At the r²SCAN+rVV10 level, Si/Ti co-doped orthorhombic Pbcn HfO2 with 6.25% Si and 6.25% Ti on the cation sites (fully relaxed Hf28Si2Ti2O64 supercell, one special quasi-random structure) shows a Q_Bader(Si), mean of 3.31 e, a Q_Bader(Hf), mean of 2.73 e, a Q_Bader(Ti), mean of 2.38 e and a Q_Bader(O), mean of -1.38 e.